Task: estimate the HISS+SOC result for neutral antisite Nb on the vanadium sublattice (Nb_V) in cubic NbV2 in Fd-3m (24 atoms per supercell).
Answer: density of states N(E) averaged over approximately EF ± 0.4 eV 0.849 states/eV per atom

Q: What does DFT (PBEsol) give for a neutral O monovacancy (V_O) (site 1 of 6) in triclinic HfTi2O6 in P1 (36 atoms per supercell) (remark: doubtful: two programs disagree under PBEsol)?
A: The net μ_spin per cell is 2 Bohr magnetons.